DFT results

compound & method & dopant ionisation energy [meV] & r$_{rms}$ [nm] & carrier freeze-out point [K] \\
\hline
GaAs doped with germanium to a concentration of 1.5×10¹⁴ cm⁻³ at a strain of +0.4% & VASP (r²SCAN) & 26.9 & 3.61 & 46.3 \\